Calculated properties

1. fourth intermediate in the aqueous cleavage of the Si-N bond of Si(NH2)2(OH)-NHSiH3 (a cluster model of silicon nitride) by H2SO4, 3 further explicit waters, etchant at 1 mol/L, its parts already together, associative path; at this point: adduct: B3LYP-D4/C-PCM Si-N distance (bond to the leaving group) 1.836 Å
2. gas-phase dissociation B(vinyl)Cl2 → B(vinyl)Cl + Cl: CCSD(T)//ωB97X-D3(BJ) (remark: not checked against measurements) bond dissociation energy at 0 K 5.18 eV